Calculated properties

## PdTi3S6 (space group R-3)
r2SCAN meta-GGA results
n(Pd 4d) per atom summed over filled states: 9.0
occupied Pd 4d band center relative to the Fermi level: -3.00 eV
n(Ti 3d) per atom summed over filled states: 2.7
occupied Ti 3d band center relative to the Fermi level: -3.39 eV
n(S 3p) per atom summed over filled states: 4.6
occupied S 3p band center relative to the Fermi level: -3.86 eV